Formula  Space group  System  Functional  Volume per atom [A^3/atom]
LaGaGe  #187  no spin  r²SCAN  23.3